Simulation summary

## Ba2SrBi2 in P-3m1
PBEsol results
average volume per atom: 43.1 Å3/atom

## AlB2N3 in Imm2
MS0 results
average volume per atom: 7.2 Å3/atom

## Ca4PBiBr2 in P2/m, monoclinic
MS-B86bl results
average volume per atom: 31.7 Å3/atom

## NaCaP in P4/nmm
LDA results
average volume per atom: 26.6 Å3/atom